Relaxed structures from a DFT study of these cases:
- an O vacancy with added H near the interface of amorphous SiO2 on amorphous InGaZnO4
- an O vacancy near the interface of amorphous SiO2 on amorphous InGaZnO4

They can include metastable forms and reference structures, such as a clean host or a free molecule. Learned potentials proposed many of the starting structures, and made any amorphous part.

A periodic cell (Ga20HIn20O149Si35Zn20, charge +2, net moment 1 μB), relaxed in HSE06:
245
Lattice="11 0 0 0 11 0 0 0 26.3236" pbc="T T T"
Si 9.399 10.076 0.072
O 7.725 9.918 0.244
O 6.872 1.882 0.313
O 1.649 7.758 0.267
O 9.859 0.549 0.35
O 4.78 3.66 0.485
Zn 8.941 2.15 0.618
Ga 6.377 0.177 0.731
O 2.159 10.53 0.722
O 2.198 2.643 0.795
In 5.405 5.789 0.824
O 9.712 6.281 0.819
O 6.695 7.406 1.028
O 10.145 9.06 1.167
Ga 1.088 9.117 1.586
In 8.579 7.678 1.843
Zn 3.537 3.565 1.975
H 10.79 5.557 1.969
In 1.835 1.099 2.22
O 8.878 3.17 2.253
O 0.425 5.034 2.508
O 6.207 10.947 2.507
O 4.319 5.356 2.575
O 2.026 8.242 2.962
O 0.726 10.449 3.007
Ga 10.409 3.571 3.106
O 5.826 2.858 3.201
Zn 5.04 9.489 3.182
O 3.497 10.727 3.229
O 0.392 2.093 3.412
O 3.09 2.389 3.479
Zn 7.682 2.463 3.568
Zn 3.397 6.944 3.554
O 8.034 8.555 3.643
Ga 5.529 4.569 3.835
In 4.918 1.151 4.006
O 7.025 5.578 4.007
Zn 7.464 10.349 4.043
Ga 2.138 9.79 4.115
O 4.987 7.903 4.181
O 8.523 0.88 4.396
Zn 0.598 5.697 4.432
In 10.631 0.602 4.694
In 9.87 8.057 4.706
O 10.136 4.363 4.785
O 2.393 6.053 4.947
Zn 6.754 7.363 4.9
O 5.78 10.504 5.031
Ga 2.532 2.158 5.276
O 1.753 0.489 5.382
O 4.733 4.527 5.477
O 7.221 3.069 5.611
In 8.214 4.935 5.645
O 10.657 9.711 5.594
O 2.691 8.965 5.668
O 4.271 1.846 5.936
O 8.545 6.977 5.911
O 0.179 6.915 6.069
Zn 4.802 9.104 6.062
O 1.838 3.555 6.267
Ga 3.155 4.952 6.327
O 10.197 1.74 6.448
In 8.074 1.353 6.549
Ga 1.898 7.501 6.503
Zn 10.819 3.575 6.577
Ga 5.581 3.412 6.756
O 6.162 7.892 6.963
O 8.181 10.371 7.097
In 1.976 10.433 7.271
O 9.405 4.787 7.423
O 3.009 6.37 7.456
Ga 9.987 6.63 7.549
Zn 10.048 9.762 7.479
O 6.615 4.844 7.607
Ga 4.461 0.907 7.714
O 6.124 1.722 7.657
O 4.168 10.099 7.661
Ga 7.493 8.839 7.842
O 3.981 3.85 7.92
O 2.676 1.263 8.097
O 1.524 8.553 8.093
O 9.195 8.137 8.272
Zn 5.667 6.595 8.417
Zn 10.372 1.574 8.55
O 8.495 2.216 8.521
Ga 2.368 3 8.498
O 0.272 10.876 8.471
O 0.519 3.249 8.745
Ga 7.915 4.013 8.704
O 0.354 6.137 8.774
In 2.263 6.972 9.405
Ga 6.667 1.487 9.508
O 4.319 7.631 9.518
O 6.841 9.251 9.53
O 4.912 0.721 9.732
Ga 10.74 4.686 9.686
In 4.72 9.602 9.812
O 6.552 3.317 9.937
Zn 4.758 4.073 9.883
O 8.917 4.872 10.005
Zn 0.848 9.655 10.063
O 3.057 2.991 10.272
O 6.292 6.164 10.413
O 3.477 5.539 10.569
O 2.797 10.119 10.786
O 7.599 0.739 10.867
In 8.306 9.715 10.938
O 10.251 10.415 10.893
In 3.1 1.112 11.095
O 1.34 7.989 11.07
O 0.514 4.976 11.332
Ga 7.908 5.856 11.262
Ga 4.764 6.728 11.322
O 9.747 2.499 11.467
Zn 2.336 4.285 11.547
O 8.953 7.298 11.684
In 7.732 2.635 11.901
Ga 10.565 0.909 11.962
O 4.756 8.514 12.033
O 1.259 1.614 12.053
O 5.692 2.493 12.349
In 0.111 6.915 12.367
Zn 10.55 3.845 12.636
O 7.557 4.634 12.59
In 2.692 8.917 12.76
O 7.566 9.506 12.85
O 3.593 1.141 13.131
O 4.567 5.734 13.062
O 2.192 6.873 13.372
O 9.91 0.035 13.497
O 2.463 4.191 13.473
Ga 5.755 9.203 13.536
Si 5.116 1.55 13.563
Zn 8.504 7.914 13.558
O 5.926 0.145 13.686
O 10.221 5.503 13.655
O 10.399 8.381 13.725
O 1.358 10.127 13.755
Zn 7.896 0.183 13.922
In 5.946 4.253 13.927
Si 3.125 5.645 13.899
In 1.913 2.106 14.062
O 8.232 2.106 14.053
O 10.857 2.696 14.161
Si 10.842 9.863 14.194
O 6.649 7.758 14.397
O 4.088 9.21 14.511
O 5.129 2.564 14.789
Si 9.479 2.563 15.015
Si 9.767 5.474 15.209
O 8.659 6.66 15.419
O 3.454 5.662 15.476
O 9.116 4.043 15.572
O 6.364 5.323 15.551
Si 7.014 6.75 15.632
O 10.409 10.011 15.762
O 2.091 2.033 16.027
O 0.056 5.739 16.125
Si 4.072 9.691 16.079
O 9.756 1.551 16.236
O 5.413 10.571 16.274
O 7.923 10.791 16.413
O 2.774 10.537 16.484
Si 9.533 0.013 16.672
Si 3.622 5.135 17.007
O 6.67 7.442 17.042
O 4.402 3.746 17.063
O 4.225 8.46 17.095
Si 6.538 0.188 17.225
Si 2.488 0.997 17.162
O 6.326 1.782 17.372
O 2.12 4.995 17.609
Si 0.611 5.559 17.617
Si 4.982 2.529 17.922
Si 5.279 7.515 17.869
O 3.812 1.419 18.012
O 4.491 6.119 17.96
O 1.302 0.862 18.249
O 9.909 10.779 18.212
O 0.597 7.033 18.29
O 10.635 4.579 18.462
O 6.533 10.533 18.703
Si 10.937 0.709 19.062
O 10.139 2.097 19.263
O 5.755 8.092 19.316
O 5.396 3.096 19.392
O 2.636 8.167 19.587
Si 10.387 3.608 19.72
Si 1.203 7.422 19.717
Si 5.925 9.616 19.874
O 4.412 10.004 20.327
O 3.15 4.013 20.381
O 0.258 0.058 20.498
O 0.218 8.423 20.517
Si 4.727 3.855 20.625
O 9.142 4.136 20.635
O 1.426 6.078 20.577
O 0.672 3.576 20.688
O 5.281 5.367 20.842
Si 3.379 8.88 20.839
Si 1.827 4.604 21.055
O 6.806 9.768 21.217
Si 0.657 9.754 21.336
O 4.089 7.7 21.72
O 2.236 9.641 21.692
O 4.965 3.014 21.989
Si 5.064 6.45 22.01
Si 8.832 3.951 22.199
O 6.536 7 22.341
O 7.556 3.013 22.426
O 2.014 4.706 22.661
Si 6.814 10.364 22.731
O 6.121 0.82 22.807
O 8.98 8.018 22.805
O 10.905 9.809 22.753
Si 6.139 2.415 22.905
O 10.12 3.353 22.977
O 8.54 5.384 22.954
Si 7.905 6.873 23.133
O 8.388 10.582 23.106
O 4.449 5.642 23.314
Si 9.493 9.451 23.387
Si 2.988 5.164 23.835
O 6.137 9.387 23.806
O 5.866 2.881 24.441
Si 10.605 3.544 24.5
O 2.386 6.527 24.557
O 7.622 6.929 24.747
O 0.826 2.556 24.85
O 10.832 5.138 24.844
O 3.013 3.918 24.886
O 3.016 9.274 24.943
O 9.737 9.346 24.99
O 3.066 1.116 25.17
O 9.291 3.292 25.439
Si 2.316 2.555 25.483
Si 2.9 7.75 25.503
In 8.705 5.323 25.598
In 6.276 8.462 25.561
Si 3.281 10.632 25.835
Si 6.091 3.176 25.997
Zn 0.379 6.459 26.068
O 4.383 7.325 26.054
O 6.924 4.57 26.259
O 4.847 10.444 26.321

A periodic cell (Ga20HIn20O149Si35Zn20, charge +1), relaxed in HSE06:
245
Lattice="11 0 0 0 11 0 0 0 26.3236" pbc="T T T"
Si 9.438 10.075 0.114
O 7.758 9.843 0.324
O 9.84 0.554 0.43
O 6.805 1.826 0.372
O 1.585 7.569 0.408
O 4.719 3.663 0.533
Zn 8.891 2.142 0.603
Zn 0.409 5.916 0.627
Ga 6.363 0.096 0.736
O 2.184 2.591 0.781
In 5.322 5.706 0.831
O 2.17 10.513 0.752
O 9.5 6.212 1.01
O 6.474 7.448 1.073
O 10.191 9.037 1.164
Ga 1.174 9.066 1.581
In 8.433 7.787 1.666
Zn 2.829 3.968 2.114
In 1.91 1.098 2.243
O 8.983 3.252 2.176
O 0.932 4.837 2.273
O 6.047 10.745 2.478
O 4.226 5.38 2.619
O 2.626 8.478 2.788
Zn 4.618 9.384 2.763
Ga 10.595 3.637 2.9
O 0.763 10.309 3.029
O 5.92 2.79 3.183
O 0.36 2.029 3.292
O 3.482 10.933 3.322
H 10.875 7.286 3.383
Zn 7.797 2.52 3.484
O 3.043 2.558 3.493
O 8.161 8.577 3.531
Zn 3.562 6.978 3.698
Ga 5.456 4.464 3.765
O 6.925 5.543 3.889
Zn 7.4 10.305 3.889
In 5.008 1.166 4.048
Zn 0.654 5.859 4.128
O 8.509 0.858 4.25
O 5.063 8.163 4.242
Ga 2.18 9.868 4.155
In 10.589 0.618 4.634
O 10.25 4.493 4.556
Zn 6.776 7.369 4.697
In 9.876 8.077 4.734
O 2.366 6.128 4.936
Ga 2.519 2.19 5.235
O 6.096 10.815 5.259
O 1.695 0.534 5.378
O 4.694 4.536 5.441
In 8.277 4.959 5.444
O 7.245 3.133 5.582
O 10.539 9.77 5.594
O 8.438 6.99 5.72
O 2.587 8.99 5.68
O 4.223 1.851 5.918
Zn 5.027 9.258 6.012
O 0.136 6.961 6.133
O 10.09 1.82 6.321
O 1.809 3.563 6.274
Ga 3.115 4.966 6.309
In 7.923 1.264 6.393
Zn 10.8 3.627 6.39
Ga 1.851 7.52 6.53
Ga 5.593 3.494 6.739
O 6.177 7.947 7.015
O 9.399 4.809 7.29
In 1.99 10.456 7.26
O 2.967 6.377 7.448
O 8.194 10.46 7.352
Zn 10.046 9.768 7.497
O 6.098 1.812 7.612
O 6.574 4.89 7.636
Ga 10.055 6.581 7.613
O 4.195 10.13 7.582
Ga 4.47 0.947 7.678
O 3.954 3.876 7.897
Ga 7.512 8.839 7.885
O 2.696 1.257 8.142
O 9.206 8.092 8.217
O 1.538 8.583 8.162
Zn 10.325 1.598 8.371
O 8.456 2.223 8.444
Zn 5.691 6.62 8.412
O 0.276 10.923 8.412
Ga 2.351 3.005 8.473
Ga 7.925 4.025 8.619
O 0.51 3.215 8.749
O 0.381 6.091 8.838
Ga 6.749 1.504 9.425
In 2.287 6.961 9.419
O 4.331 7.635 9.52
O 6.855 9.176 9.591
O 4.983 0.713 9.681
Ga 10.764 4.614 9.726
In 4.742 9.609 9.748
Zn 4.783 4.076 9.837
O 6.582 3.323 9.923
O 8.932 4.885 9.927
Zn 0.885 9.643 10.007
O 3.08 3 10.252
O 6.305 6.163 10.422
O 3.5 5.54 10.576
O 2.83 10.121 10.745
O 7.637 0.754 10.833
In 8.329 9.742 10.921
O 10.288 10.396 10.855
In 3.13 1.113 11.041
O 1.371 7.99 11.09
Ga 7.932 5.842 11.226
Ga 4.784 6.729 11.326
O 0.534 4.951 11.361
O 9.771 2.522 11.456
Zn 2.37 4.272 11.547
O 8.992 7.26 11.682
In 7.743 2.651 11.844
Ga 10.588 0.913 11.895
O 1.284 1.603 12.027
O 4.754 8.499 12.054
O 5.721 2.495 12.351
In 0.129 6.902 12.365
O 7.593 4.631 12.572
Zn 10.566 3.838 12.666
In 2.7 8.908 12.742
O 7.579 9.498 12.827
O 3.617 1.133 13.091
O 4.58 5.721 13.073
O 9.931 0.039 13.441
O 2.204 6.858 13.383
O 2.481 4.173 13.474
Zn 8.516 7.904 13.532
Ga 5.76 9.199 13.535
Si 5.131 1.543 13.55
O 5.94 0.137 13.682
O 10.246 5.5 13.676
O 10.408 8.384 13.706
Zn 7.916 0.192 13.841
O 1.376 10.127 13.751
In 5.969 4.235 13.904
Si 3.136 5.629 13.903
In 1.93 2.074 14.034
O 8.245 2.101 14.03
O 10.875 2.678 14.176
Si 10.849 9.87 14.161
O 6.673 7.767 14.399
O 4.094 9.214 14.521
O 5.135 2.552 14.781
Si 9.483 2.55 15.006
Si 9.771 5.461 15.219
O 8.669 6.651 15.431
O 6.374 5.318 15.526
O 3.445 5.649 15.487
O 9.112 4.029 15.563
Si 7.023 6.743 15.625
O 10.396 10.021 15.724
O 2.128 2.019 16.001
Si 4.074 9.687 16.088
O 9.74 1.544 16.237
O 0.051 5.705 16.154
O 5.409 10.571 16.291
O 7.921 10.769 16.448
O 2.775 10.527 16.513
Si 9.529 0.002 16.664
Si 3.617 5.118 17.013
O 6.665 7.419 17.04
O 4.417 3.74 17.064
O 4.226 8.451 17.1
Si 6.539 0.179 17.243
Si 2.497 1.003 17.161
O 6.332 1.774 17.386
O 2.119 4.955 17.625
Si 0.606 5.516 17.643
Si 4.993 2.529 17.933
Si 5.277 7.501 17.87
O 3.814 1.425 18.025
O 4.48 6.109 17.965
O 1.294 0.912 18.236
O 9.938 10.756 18.193
O 0.598 6.993 18.311
O 10.624 4.542 18.49
O 6.519 10.532 18.726
Si 10.941 0.699 19.056
O 10.102 2.062 19.293
O 5.758 8.079 19.314
O 5.417 3.106 19.395
O 2.638 8.112 19.615
Si 1.203 7.371 19.742
Si 10.386 3.57 19.753
Si 5.911 9.6 19.886
O 4.393 9.976 20.326
O 3.188 3.992 20.422
O 0.286 0.017 20.469
O 0.218 8.377 20.534
Si 4.771 3.861 20.646
O 1.416 6.015 20.584
O 0.714 3.493 20.657
O 9.185 4.122 20.713
O 5.307 5.382 20.852
Si 3.377 8.846 20.858
Si 1.835 4.545 21.068
O 6.78 9.742 21.236
Si 0.654 9.721 21.335
O 4.105 7.689 21.748
O 2.23 9.607 21.705
O 5.062 3.034 22.003
Si 5.056 6.423 22.055
Si 8.895 3.97 22.291
O 7.641 3.001 22.542
O 6.515 6.963 22.454
O 1.974 4.638 22.669
O 10.886 9.805 22.735
Si 6.81 10.36 22.743
O 6.136 0.824 22.805
O 8.948 8.024 22.872
Si 6.192 2.417 22.962
O 10.235 3.473 23.043
O 8.568 5.401 23.037
O 8.384 10.587 23.091
Si 7.897 6.87 23.235
O 4.397 5.588 23.311
Si 9.488 9.464 23.409
Si 2.936 5.109 23.849
O 6.132 9.403 23.835
O 5.855 2.836 24.493
O 2.31 6.451 24.542
Si 10.624 3.495 24.615
O 7.611 6.924 24.846
O 0.808 2.43 24.872
O 2.992 3.832 24.863
O 2.882 9.164 25.02
O 9.757 9.428 24.997
O 3.069 1.032 25.167
O 10.91 4.989 25.24
O 9.201 3.197 25.363
Si 2.311 2.478 25.483
In 6.109 8.391 25.548
Si 2.753 7.617 25.562
In 8.729 5.275 25.684
Si 3.244 10.546 25.83
O 4.276 7.22 26.037
Si 6.027 3.154 26.063
O 6.915 4.524 26.301
O 4.82 10.312 26.314

A periodic cell (Ga20HIn20O149Si35Zn20, net moment 1 μB), relaxed in HSE06:
245
Lattice="11 0 0 0 11 0 0 0 26.3236" pbc="T T T"
Si 9.352 10.036 0.115
O 7.673 9.865 0.23
O 6.793 1.86 0.313
O 9.78 0.509 0.436
O 1.554 7.569 0.364
O 4.685 3.663 0.512
Zn 8.873 2.125 0.589
Zn 0.431 5.901 0.616
Ga 6.324 0.136 0.679
O 2.112 10.447 0.735
O 2.154 2.558 0.768
In 5.298 5.725 0.828
O 9.521 6.152 1.064
O 6.513 7.42 1.074
O 10.079 8.999 1.194
Ga 1.04 9.037 1.584
In 8.42 7.658 1.834
Zn 2.886 3.912 2.071
In 1.892 1.049 2.222
O 9.013 3.221 2.174
O 0.971 4.838 2.256
O 6.176 10.927 2.458
O 4.212 5.365 2.607
Ga 10.621 3.657 2.892
O 2.085 8.26 2.956
O 0.7 10.408 3.011
Zn 5.007 9.51 3.137
O 5.944 2.867 3.2
O 3.477 10.774 3.228
O 0.432 2.093 3.345
H 10.622 7.185 3.381
O 3.105 2.467 3.459
Zn 7.8 2.517 3.476
Zn 3.448 6.977 3.57
O 8.095 8.58 3.644
Ga 5.501 4.553 3.769
In 4.941 1.216 3.948
O 6.988 5.617 3.911
Zn 7.451 10.367 3.987
Zn 0.67 5.918 4.057
Ga 2.126 9.797 4.108
O 4.989 7.973 4.217
O 8.522 0.907 4.346
O 10.281 4.521 4.55
In 10.633 0.644 4.63
In 9.865 8.108 4.782
O 2.352 6.132 4.944
Zn 6.741 7.367 4.892
O 5.793 10.573 5.004
Ga 2.541 2.191 5.227
O 1.746 0.531 5.362
O 4.734 4.579 5.444
In 8.34 4.971 5.428
O 7.272 3.172 5.62
O 10.647 9.781 5.598
O 2.654 9.003 5.684
O 4.274 1.882 5.902
O 8.502 6.989 5.868
Zn 4.817 9.155 6.016
O 0.149 7.002 6.144
O 10.198 1.86 6.349
O 1.859 3.574 6.265
Ga 3.138 4.996 6.277
Zn 10.862 3.689 6.374
In 8.074 1.399 6.481
Ga 1.869 7.53 6.515
Ga 5.615 3.499 6.728
O 6.149 7.927 6.948
O 8.174 10.431 7.113
In 1.979 10.482 7.242
O 9.428 4.81 7.316
O 2.981 6.385 7.449
Zn 10.033 9.815 7.478
Ga 4.483 0.958 7.643
O 6.141 1.781 7.616
Ga 10 6.64 7.578
O 4.192 10.144 7.618
O 6.578 4.896 7.671
Ga 7.489 8.866 7.8
O 3.999 3.888 7.902
O 2.709 1.284 8.115
O 1.572 8.613 8.164
O 9.185 8.165 8.254
Zn 10.416 1.663 8.412
Zn 5.686 6.609 8.395
O 0.273 10.942 8.419
O 8.514 2.239 8.474
Ga 2.395 3.034 8.467
Ga 7.951 4.042 8.623
O 0.562 3.274 8.761
O 0.346 6.176 8.834
Ga 6.718 1.5 9.449
In 2.292 6.974 9.407
O 4.35 7.64 9.512
O 6.843 9.253 9.5
O 4.963 0.741 9.703
Ga 10.778 4.68 9.697
In 4.726 9.627 9.725
Zn 4.806 4.095 9.823
O 6.605 3.322 9.932
O 8.944 4.878 9.956
Zn 0.897 9.637 9.983
O 3.104 3.013 10.258
O 6.321 6.179 10.436
O 3.506 5.555 10.575
O 7.649 0.749 10.83
O 2.833 10.128 10.758
In 8.34 9.716 10.85
O 10.302 10.374 10.858
In 3.15 1.123 11.041
O 1.384 7.995 11.095
Ga 7.942 5.849 11.233
Ga 4.79 6.741 11.318
O 0.544 4.965 11.351
O 9.789 2.503 11.459
Zn 2.378 4.284 11.537
O 9.007 7.269 11.673
In 7.763 2.668 11.822
Ga 10.605 0.895 11.884
O 1.297 1.596 12.03
O 4.758 8.499 12.058
O 5.745 2.494 12.359
In 0.139 6.902 12.359
Zn 10.588 3.83 12.648
O 7.606 4.638 12.582
In 2.702 8.914 12.725
O 7.571 9.496 12.764
O 3.633 1.139 13.099
O 4.587 5.722 13.076
O 9.947 0.034 13.441
O 2.207 6.861 13.389
O 2.486 4.175 13.471
Zn 8.523 7.929 13.508
Ga 5.769 9.204 13.523
Si 5.149 1.545 13.556
O 5.956 0.136 13.689
Zn 7.933 0.2 13.734
O 10.251 5.492 13.668
O 10.413 8.378 13.712
O 1.387 10.118 13.769
In 5.978 4.239 13.897
Si 3.141 5.632 13.9
In 1.94 2.076 14.03
O 8.258 2.096 14.016
O 10.887 2.682 14.178
Si 10.858 9.863 14.166
O 6.711 7.798 14.409
O 4.108 9.215 14.521
O 5.153 2.556 14.786
Si 9.49 2.541 14.997
Si 9.779 5.45 15.21
O 8.686 6.641 15.444
O 6.372 5.339 15.514
O 3.446 5.655 15.487
O 9.116 4.019 15.559
Si 7.044 6.753 15.624
O 10.396 10.011 15.727
O 2.13 2.012 16.001
O 0.065 5.688 16.142
Si 4.086 9.686 16.085
O 9.739 1.532 16.23
O 5.414 10.578 16.297
O 2.785 10.521 16.517
O 7.928 10.75 16.496
Si 9.532 10.992 16.668
Si 3.625 5.125 17.01
O 6.681 7.421 17.045
O 4.42 3.744 17.054
O 4.239 8.451 17.099
Si 2.508 0.998 17.16
Si 6.541 0.18 17.255
O 6.345 1.78 17.381
O 2.129 4.966 17.629
Si 0.611 5.511 17.635
Si 5.002 2.533 17.92
Si 5.291 7.503 17.87
O 3.828 1.427 18.016
O 4.495 6.11 17.963
O 1.318 0.905 18.248
O 9.968 10.739 18.191
O 0.583 6.988 18.304
O 10.634 4.527 18.476
O 6.49 10.549 18.744
Si 10.959 0.686 19.057
O 10.113 2.046 19.278
O 5.764 8.082 19.316
O 5.422 3.116 19.379
O 2.623 8.102 19.615
Si 10.391 3.555 19.739
Si 1.184 7.366 19.738
Si 5.901 9.6 19.9
O 4.379 9.955 20.345
O 3.185 4.008 20.394
O 0.295 0.011 20.476
O 0.201 8.374 20.53
O 0.716 3.481 20.647
Si 4.765 3.857 20.632
O 1.388 6.007 20.575
O 9.179 4.098 20.683
O 5.317 5.367 20.856
Si 3.363 8.821 20.868
Si 1.83 4.542 21.055
O 6.777 9.752 21.24
Si 0.643 9.709 21.345
O 4.083 7.654 21.745
O 2.216 9.579 21.716
O 5.032 3 21.972
Si 5.053 6.403 22.064
Si 8.875 3.966 22.263
O 7.612 3.005 22.506
O 6.501 6.966 22.455
O 1.975 4.63 22.652
O 10.871 9.8 22.741
O 6.13 0.82 22.821
Si 6.802 10.354 22.758
Si 6.17 2.417 22.946
O 8.936 8.027 22.851
O 10.206 3.463 23.028
O 8.56 5.409 22.965
O 8.376 10.584 23.109
Si 7.894 6.864 23.223
O 4.399 5.551 23.307
Si 9.474 9.453 23.422
Si 2.933 5.084 23.846
O 6.121 9.379 23.826
O 5.819 2.874 24.458
O 2.322 6.43 24.533
Si 10.59 3.501 24.602
O 2.962 3.796 24.843
O 7.63 6.908 24.832
O 0.764 2.425 24.862
O 2.871 9.15 24.983
O 9.742 9.39 25.009
O 3.005 1 25.152
O 10.887 4.994 25.217
O 9.172 3.205 25.358
Si 2.269 2.448 25.47
Si 2.744 7.614 25.549
In 6.142 8.41 25.578
In 8.717 5.284 25.723
Si 3.205 10.517 25.829
Si 5.997 3.178 26.034
O 4.27 7.239 26.039
O 6.88 4.544 26.278
O 4.79 10.341 26.288
